Formula, System, Theory, Remark, Binding energy (positive if bound) relative to interstitial H 5.7 Å into the GaN (Fermi level at the VBM of GaN) [eV], Binding energy (positive if bound) relative to interstitial H 5.7 Å into the GaN (Fermi level at mid-gap of GaN) [eV], Binding energy (positive if bound) relative to interstitial H 5.7 Å into the GaN (Fermi level at the CBM of GaN) [eV]
N dangling bond (backed by three Ga) with added H near the interface of SiO2 on GaN(1-100), 1.0 Å from interface 1 on the GaN side, HSE06 hybrid DFT, one site in one model; a lower structure may be missing; not checked against measurements, 2.07, 3.48, 2.59